Calculated properties

| crystal | symmetry | functional | remark | result |
|---|---|---|---|---|
| HfZr<sub>3</sub>C<sub>4</sub> | No. 65 | WC | - | D(E) averaged from about 0.2 eV below to about 0.2 eV above E<sub>F</sub> 0.150 states/eV per atom |
| ClF | P21/c | HSE06+D3 | - | computed energy gap 4.38 eV |
| Na<sub>3</sub>Ag<sub>3</sub>Sb<sub>2</sub> | No. 166 | r2SCAN meta-GGA | doubtful | static ε<sub>r</sub> 23.6 |
| Rb<sub>3</sub>AuI<sub>2</sub> | No. 71 | HSE06 hybrid DFT | - | computed lowest direct band-gap energy E<sub>dir</sub> 3.935 eV |